Computed values

crystal; system; theory; remark; result
oxygen vacancy (V_O) close to the interface between amorphous ZrO2 and amorphous Al2O3; 2.0 Å into the amorphous Al2O3 from interface 2, at a site bonded to 3 Al + 1 Zr; HSE06 hybrid DFT; "one site in one model; this method missed its lab check"; isotropic part of the 91Zr hyperfine tensor at the atom with the largest spin, charge state +1 -92.6 MHz
interstitial H near the orthorhombic Hf0.5Zr0.5O2(100)/amorphous SiO2 interface; 0.9 Å into the amorphous SiO2 from interface 1, bonded to 1 O at charge +1, bonded to 1 Si at charge -1; HSE06 hybrid DFT; "one site in one model; the H stays a proton, with its electrons on the stack's own atoms; this method missed its lab check"; isotropic part of the 91Zr hyperfine tensor at the atom with the largest spin, charge state 0 12.4 MHz